| compound | space group | functional | remark | enthalpy of mixing ΔH_mix from the Amm2 end members AuAg4Sn and AuPd4Sn [meV/atom] |
|---|---|---|---|---|
| Au2AgPd7Sn2 | Cm | DFT-PBEsol | doubtful | -15.34 |